Simulation summary

Crystal; Symmetry; Functional; Result
trigonal CoAu₂CuSn₄; No. 156; hybrid DFT (HSE06); calculated bandgap energy 0.0 eV
C7H5P; Pc; HSE06+D3; average volume per atom 12 Å^3/atom
triclinic NaMnO₂; No. 2; DFT (PBEsol); net spin moment 0.0 μ_B/atom
TlAgMnSnI6; R3; DFT (PBEsol); formation energy per atom -0.5 eV/atom